First-principles data

compound  symmetry  case  method  remark  substitution energy [eV]
Na<sub>2</sub>PtTe<sub>2</sub>  #36  P at the Te position (5-fold site), 1/12 substitution  SevenNet-l3i5 (machine-learned potential)  -  0.37
NbPd<sub>2</sub>  #71  In at the Pd position, 1/18 substitution  HSE06  doubtful: it includes the strain energy of another functional's geometry  0.38
orthorhombic SiAs2  Pbam  Al substituting for Si (site 1 of 2), 1 in 16  r2SCAN+D3(BJ)  -  0.16
HfRhAs  #62  Ga at the As position, 1/8 substitution  TM  doubtful: it includes the strain energy of another functional's geometry  0.83
Be<sub>2</sub>Hf  #191  Li at the Be position, 1/24 substitution  PET-MAD-S 1.6 (machine-learned potential)  -  1.56
U<sub>2</sub>Co<sub>2</sub>Al  #127  Fe at the Co position, 1/12 substitution  LDA  doubtful: it includes the strain energy of another functional's geometry  -0.14
CaIrO4  P21/c  Ru substituting for Ir, 1 in 4  r2SCAN  doubtful: two programs disagree under PBEsol  -0.73
NbMo<sub>3</sub>S<sub>4</sub>Se<sub>4</sub>  #25  Sb at the Se position (next to 3 Mo), 1/8 substitution  MACE-MPA-0 (machine-learned potential)  doubtful: it includes the strain energy of another functional's geometry  1.74
Au<sub>3</sub>Ag<sub>7</sub>In<sub>2</sub>  #10  Sn at the In position, 1/4 substitution  PBEsol  -  0.00
InGaAl3P5  P1  Cd substituting for Al (site 2 of 3), 1 in 12  LDA  doubtful: it includes the strain energy of another functional's geometry  1.97
CuHf<sub>2</sub>Bi<sub>3</sub>  #115  Pd at the Cu position, 1/4 substitution  HSE06  doubtful: it includes the strain energy of another functional's geometry  -1.02
Pb3Sn2S3Te2  Cm  P substituting for S (next to 5 Pb and 1 Sn), 1 in 9  PET-OMat-S (machine-learned potential)  -  1.31
Hf<sub>5</sub>N<sub>2</sub>  #2  Bi at the Hf position (site 3 of 3), 1/20 substitution  MS-PBEl  doubtful: it includes the strain energy of another functional's geometry  3.51
α-germanium telluride  #160  In at the Ge position, 1/27 substitution  MACE-MPA-0 (machine-learned potential)  -  -0.28
Hf<sub>5</sub>C<sub>4</sub>N  #12  Mo at the Hf position (site 1 of 3), 1/15 substitution  optB88-vdW  doubtful: it includes the strain energy of another functional's geometry  2.85
ordered NbWS<sub>2.5</sub>Se<sub>1.5</sub>  #1  Sb at the Se position (site 3 of 3), 1/6 substitution  vdW-DF  doubtful: it includes the strain energy of another functional's geometry  2.04
PtPdSi  #6  Ge at the Si position (site 3 of 3), 1/12 substitution  OFR2  doubtful: it includes the strain energy of another functional's geometry  0.80
delafossite AgAlO2  R-3m  As substituting for Al, 1 in 16  LDA  doubtful: it includes the strain energy of another functional's geometry  6.78
Zr<sub>2</sub>PtAu<sub>3</sub>  #99  Mo at the Zr position (next to 6 Au and 4 Pt), 1/8 substitution  HSE06  doubtful: it includes the strain energy of another functional's geometry  3.52
cadmium cyanamide  #166  Zr at the Cd position, 1/8 substitution  r2SCAN  doubtful  -1.08
Mg2C  Fm-3m  W substituting for Mg, 1 in 32  r2SCAN  -  3.60
Pd3Se  Cmcm  N substituting for Se, 1 in 8  r2SCAN-L  doubtful: it includes the strain energy of another functional's geometry  2.52
Ti<sub>3</sub>TaGa<sub>2</sub>N<sub>2</sub>  #156  Sn at the Ti position (site 2 of 3), 1/12 substitution  MACE-MPA-0 (machine-learned potential)  -  3.80
chalcopyrite copper aluminum ditelluride  -  Cr at the Al position, 1/8 substitution  r2SCAN  doubtful  1.21
fluorite-type PtSn<sub>2</sub>  -  Ir at the Pt position, 1/8 substitution  rev-vdW-DF2  doubtful: it includes the strain energy of another functional's geometry  0.40
Ag<sub>3</sub>NO<sub>3</sub>Se  #161  Sb at the Ag position, 1/12 substitution  r2SCAN  -  0.87
YScAu<sub>2</sub>Ge<sub>2</sub>  #156  Ag at the Au position (7-fold site), 1/8 substitution  rev-vdW-DF2  doubtful: it includes the strain energy of another functional's geometry  0.71
chalcopyrite CdSiAs2  I-42d  Tl substituting for Cd, 1 in 8  SevenNet-0 (machine-learned potential)  -  0.64
GeSi<sub>3</sub>C<sub>3</sub>Sn  #1  N at the C position (site 6 of 6), 1/12 substitution  r2SCAN  -  -0.43
NaBi<sub>2</sub>TaO<sub>6</sub>  #146  Zr at the Ta position, 1/4 substitution  HSE06  -  0.75
RhCo<sub>7</sub>  #187  Al at the Co position (site 1 of 3), 1/21 substitution  PET-OMat-S (machine-learned potential)  -  -0.84
cadmium bromide  -  Tl at the Cd position in a sheet, 1/12 substitution  SevenNet-l3i5 (machine-learned potential)  -  0.86